Within r2SCAN+rVV10, a neutral S self-interstitial (S_i) in TaWS2Se2 (P3m1, no. 156) (24 atoms per supercell, pure elements as reference) is found to have a formation energy of 1.58 eV.
A neutral Pt-on-Al antisite (Pt_Al) in W2PtCuAl8 (P4/mmm, no. 123) (24 atoms per supercell, pure elements as reference) was studied in GGA-PBEsol, where its formation energy equals 0.96 eV.